{"formula": "In3GaAl2As2Sb4", "sg": "P1", "xc": "r²SCAN", "volume [Å³ per atom]": 29.8}
{"formula": "ZrTiTe4", "sg": "P2/m", "case": "Ni substituting for Ti, 1 in 4", "xc": "MS-B86bl", "density of states within about 0.4 eV of the Fermi level [states/eV per atom]": 0.467}
{"formula": "rubidium potassium phosphide (RbK5P2)", "sg": "P3m1", "xc": "mTASK", "computed widest gap near the Fermi level [eV]": 3.467, "computed gap between filled and empty levels [eV]": 3.467}
{"formula": "TaMoS3Te", "sg": "Pm", "case": "neutral S vacancy (site 6 of 6), 24-atom cell, from the pure elements", "xc": "HSE06+D3(BJ)", "remark": "doubtful: it includes the strain energy of another functional's geometry", "formation energy [eV]": 3.80}
{"formula": "silver copper thallium chloride (AgCuTl2Cl6)", "sg": "I4/mmm", "xc": "r²SCAN+SOC", "density of states within about 0.4 eV of the Fermi level [states/eV per atom]": 0.216}
{"formula": "InGeTe3", "sg": "P-31m", "case": "2D slab, 1 layer", "xc": "HSE06+D3(BJ)", "ionization potential [eV]": 5.70}
{"formula": "Cs3F2Cl", "sg": "P-3m1", "case": "(10-10) surface, 11.4 Å film", "xc": "HISS", "computed smallest direct gap [eV]": 5.928}
{"formula": "RhPtPd4", "case": "(001) film, about 13 Å thick (on the ordered crystal's own axes), with Cu for the outermost Pd", "xc": "GGA-PBEsol", "work function [eV]": 4.93}
{"formula": "Nb4NiP", "sg": "P4/mcc", "case": "(101) surface, 3.8 Å film", "xc": "HISS", "density of states within about 0.2 eV of the Fermi level [states/eV per atom]": 0.631}
{"formula": "beryllium zinc sulfide (BeZn4S5)", "sg": "I-4m2", "case": "point defect Cu_Zn (site 2 of 2), 1 in 20", "xc": "r²SCAN", "net spin moment of the cell [μB]": 1, "largest spin moment on one atom [μB]": 0.399}
{"formula": "Ni2CuSn", "sg": "P4/mmm", "case": "neutral Cu-on-Sn antisite, 32-atom cell", "xc": "HSE", "density of states within about 0.4 eV of the Fermi level [states/eV per atom]": 0.306}
{"formula": "intermetallic V6RhPt", "sg": "Pm-3", "xc": "GGA-PBEsol", "density of states within about 0.4 eV of the Fermi level [states/eV per atom]": 1.117}